Q: What does r²SCAN give for rhombohedral zinc gold indium oxide (Zn₂AuInO₄) (R3m, rhombohedral) (remark: the crystal is unstable)?
A: The energy to release solid Zn is 2.86 eV per Zn atom.

Q: What does r²SCAN give for tetragonal RhPt₃Zn₄ intermetallic (P4/mmm, tetragonal) (remark: the crystal is unstable)?
A: The energy to release solid Zn is 0.94 eV per Zn atom.

Q: What does r²SCAN give for ScCuZnP2 (P3m1)?
A: The energy to release solid Zn is 0.34 eV per Zn atom and the mass of zinc liberated in step 1 relative to initial sample mass is 20.8 %.

Q: What does r²SCAN give for hexagonal SrPtZn₄ intermetallic (P-6m2, hexagonal) (remark: the crystal is unstable)?
A: The energy to release solid Zn is 0.10 eV per Zn atom.

Q: What does r²SCAN give for tetragonal PdPtZn₂ intermetallic (P4/mmm, tetragonal) (remark: the crystal is unstable)?
A: The energy to release solid Zn is 0.99 eV per Zn atom.

Task: estimate the r²SCAN result for rhombohedral thallium silver zinc oxide (TlAgZn₂O₄) (R-3m, rhombohedral) (remark: the crystal is unstable).
Answer: energy to release solid Zn 2.97 eV per Zn atom